Computed values

compound	space group	theory	result
Yb3SbIBr2	P4/mmm, No. 123	r²SCAN+rVV10	ytterbium 5d occupation number per atom 1.4; ytterbium 4f occupation number per atom 13.9; band center ε_4f − E_F of occupied Yb states -0.26 eV; antimony 5s occupation number per atom 1.3; band center ε_5s − E_F of occupied Sb states -9.76 eV; antimony 5p occupation number per atom 3.9
PbUO4	C2/c	DFT-r2SCAN	uranium 5f occupation number per atom 2.5; centroid of the occupied U 5f PDOS (E_VBM = 0) -1.80 eV; oxygen 2p occupation number per atom 4.6; centroid of the occupied O 2p PDOS (E_VBM = 0) -2.09 eV